Compound	Space group	Theory	r2SCAN resistivity of a square wire of width 8 nm at room temperature [μΩ cm]
IrCuAl2	Fm-3m	r²SCAN	25.5
Zn<sub>2</sub>AgCu	Fm-3m, No. 225	r²SCAN	16.1
Hf<sub>4</sub>MgN<sub>5</sub>	I4/m, No. 87	r²SCAN	17.7
CrB-type WB	-	r²SCAN	18.6
Ag<sub>3</sub>PtY<sub>4</sub>	Im-3m, No. 229	r²SCAN	31.6
trigonal Zr3Tc2Zn	P-3m1	r²SCAN	36.3
VTiN	P4/nmm, No. 129	r²SCAN	24.3
MoHfN	P4/nmm, No. 129	r²SCAN	33.0
IrW<sub>5</sub>Ta<sub>6</sub>	C2/m, No. 12	r²SCAN	24.2
ZrNb2C2	R-3m	r²SCAN	40.3
Zr<sub>8</sub>O<sub>3</sub>N<sub>4</sub>	R-3m, No. 166	r²SCAN	73.9
Zr<sub>3</sub>Hf<sub>2</sub>N<sub>4</sub>	C2/m, No. 12	r²SCAN	50.8
Hf<sub>5</sub>ScSi<sub>4</sub>	Amm2, No. 38	r²SCAN	56.3
Ta5Ge3	I4/mcm	r²SCAN	47.4
SnNi<sub>2</sub>Mg<sub>2</sub>	Immm, No. 71	r²SCAN	13.3
Zn<sub>5</sub>Ru	P-62m, No. 189	r²SCAN	20.8